LC-ωPBE-D3(BJ)/SMD//B3LYP-D4 with no outer waters gives the aqueous conversion of [In(C6H8N3O2)(H2O)3]²⁺ (octahedral, singlet, ligand bound by 1 amine N, 1 carboxyl O and 1 ring N, protonated at ring N) to [In(C6H10N3O2)(OH)2(H2O)3]²⁺ (octahedral, singlet, ligand bound by 1 carboxyl O, protonated at amine N and ring N ×2) (balanced by liquid water; ligand, in any protonation state: L-histidinate) (remark: not checked against measurements) a standard Gibbs energy change at 25 °C of 33.7 kJ/mol.
ωB97M-V//ωB97X-D3(BJ) gives the gas-phase dissociative electron attachment e⁻ + TeCl(NEtMe) → Te(NEtMe)⁻ + Cl (remark: not checked against measurements) a thermochemical threshold energy at 0 K of 1.10 eV.
DFT-r2SCAN gives interstitial gold (Auᵢ) diffusion in β-Si₃N₄ (path: the lowest for long-range travel along one line, charge +1) (remark: not checked against measurements) a migration barrier at a hydrostatic volume change of -1.5% of 0.219 eV, a migration barrier at a hydrostatic volume change of +1.5% of 0.215 eV, a migration barrier at -2% biaxial strain in the (001) plane of 0.253 eV, a migration barrier at +2% biaxial strain in the (001) plane of 0.184 eV, a migration barrier at -1% strain under uniaxial stress along [100] of 0.217 eV and a migration barrier at +1% strain under uniaxial stress along [100] of 0.208 eV.
ωB97M-V//ωB97X-D3(BJ) predicts that gaseous RhCp(SMe2) (name: (cyclopentadienyl)(dimethyl sulfide)rhodium) (remark: a ground state's spin is unsure) has a change in the cation's energy on relaxing from the neutral's geometry of -0.29 eV and a change in the anion's energy on relaxing from the neutral's geometry of -0.37 eV.
optB88-vdW//rev-vdW-DF2 predicts that the reaction CH2NH2* → CH2NH* + H* on Ni-terminated δ-Ni2Si(100) (axes b < a < c) (remark: not checked against measurements) has a reaction energy (each species adsorbed separately) of 0.20 eV.
RPBE//r²SCAN+rVV10 predicts that the reaction SiH2Cl2(g) → SiH2Cl* + Cl* (dissociative adsorption; SiH2Cl goes to the C atom and Cl to the Si atom) at the two atoms of one dimer (bare Si and bare C) on otherwise hydrogen-terminated Si(001) 2x1 surface (2.36 nm² cell) (remark: not checked against measurements) has an adsorption energy before reaction (negative if bound) of 0.34 eV and a reaction energy (from the separated reactants to the product) of -1.35 eV.
DFT-r2SCAN predicts that dissolved Co in Ta (space group Im-3m) (remark: this method missed its lab check on differences between solutes) has an equilibrium activation energy of diffusion by vacancies, from its most stable site of 4.38 eV.
DFT-HSE06 predicts that antisite gallium on the nitrogen sublattice in wurtzite GaN (space group P6₃mc) (charge +2, spin 1, about C3v symmetry, nucleus: Ga with 3 N at 1.90 to 1.92 Å and 1 Ga at 2.37 Å, 2.37 Å from the atom with the most spin, mean of 3 alike) (remark: the isotropic part lacks core polarization) has an isotropic ⁶⁹Ga hyperfine coupling a of 111 MHz and an axial ⁶⁹Ga hyperfine coupling b (A∥ = a + 2b) of 32.4 MHz.